Pt3Sb4Sr2Zr [No. 115] (-2.4% biaxial strain in the (001) plane) was studied in r²SCAN+rVV10, where its density of states within about 0.2 eV of the Fermi level equals 0.442 states/eV per atom.

Within mBEEF, Cl3CsTa [No. 194] (remark: doubtful: the k-mesh, or the interpolation on it, may be too coarse) is found to have a density of states within about 0.2 eV of the Fermi level of 0.342 states/eV per atom.

Sc2C (discandium carbide) [No. 164] (at 4 GPa) was studied in DFT-PBEsol, where its density of states within about 0.2 eV of the Fermi level equals 0.869 states/eV per atom and its mean Fermi velocity equals 2.071 10⁵ m/s.

Ta3CoBi [P21/m] was studied in DFT-PBEsol, where its density of states within about 0.2 eV of the Fermi level equals 0.676 states/eV per atom.

Within DFT (LDA), B1 cerium mononitride (-0.5% biaxial strain in the (111) plane) is found to have a density of states within about 0.2 eV of the Fermi level of 1.360 states/eV per atom and a mean Fermi velocity of 2.109 10⁵ m/s.

Within OFR2, Al2Co3 [No. 123] is found to have a density of states within about 0.2 eV of the Fermi level of 0.588 states/eV per atom, a spin polarisation near the Fermi level of -22.01 % and a largest spin moment on one atom of 1.875 μB.

Al2MnNi3 [No. 123] was studied in OFR2, where its density of states within about 0.2 eV of the Fermi level equals 0.519 states/eV per atom, its spin polarisation near the Fermi level equals -23.65 % and its largest spin moment on one atom equals 3.574 μB.

Within DFT-PBEsol, MgCoSn [P4/nmm] (on the lattice of MgCoGe) is found to have a density of states within about 0.2 eV of the Fermi level of 0.463 states/eV per atom, an elastic constant C11 of 254.4 GPa, an elastic constant C12 of 142.8 GPa, an elastic constant C13 of 94.21 GPa, an elastic constant C33 of 258.6 GPa and an elastic constant C44 of -6.33 GPa.

In4Ti5 [No. 139] was studied in DFT-PBEsol, where its density of states within about 0.2 eV of the Fermi level equals 0.840 states/eV per atom.

Al2Ga2NSb3 [No. 156] (on the lattice of Ga2Al2NAs3) was studied in DFT (LDA), where its density of states within about 0.2 eV of the Fermi level equals 0.153 states/eV per atom.

Ru5Pt4 [I4/mmm] (+3% uniaxial strain along [110], other dimensions held) was studied in DFT-PBEsol, where its density of states within about 0.2 eV of the Fermi level equals 0.911 states/eV per atom, its energy relative to the unstrained cell equals 18.80 meV/atom and its uniaxial stress, positive in tension equals 13.74 GPa.

Within vdW-DF2, Au3Ta [No. 59] (on the lattice of ZrAu3) is found to have a density of states within about 0.2 eV of the Fermi level of 0.518 states/eV per atom.